Computed values

Crystal  Space group  Case  Method  Result
Cu5Hg2Al  Fmmm  -  HSE06  DOS near E_F (about ±0.4 eV) 0.206 states/eV per atom
Ti7CN6  C2/m  -  r2SCAN+rVV10  DOS near E_F (about ±0.4 eV) 0.385 states/eV per atom
Pt7Ag5  Pmm2  -  PBEsol  DOS near E_F (about ±0.4 eV) 0.758 states/eV per atom
Ca2Pt4Zn3Ga  P-4m2  neutral Ca vacancy, 30-atom cell  PBEsol  DOS near E_F (about ±0.4 eV) 0.324 states/eV per atom
Mo3Pt2Cu3  P-4m2  -  r²SCAN  DOS near E_F (about ±0.4 eV) 0.593 states/eV per atom
TaNb2Si2  P4/mbm  -  PBEsol  DOS near E_F (about ±0.4 eV) 0.554 states/eV per atom; Hill shear modulus 124.6 GPa; modulus of elasticity (Hill average) 312.8 GPa; elastic constant C11 378.0 GPa; elastic constant C12 149.9 GPa; elastic constant C13 137.6 GPa
L12 Pt3Ag  Pm-3m  tantalum dopant on a platinum site (Ta_{Pt}), 1/24 substitution  HSE06  DOS near E_F (about ±0.4 eV) 0.531 states/eV per atom
ZrMnGa5  P4/mmm  tantalum dopant on a zirconium site (Ta_{Zr}), 1/4 substitution  r²SCAN  DOS near E_F (about ±0.4 eV) 0.389 states/eV per atom; spin polarization ratio near the Fermi energy -3.99 %; total spin moment per cell 9.34 μ_B; largest atomic spin magnetic moment 2.852 μ_B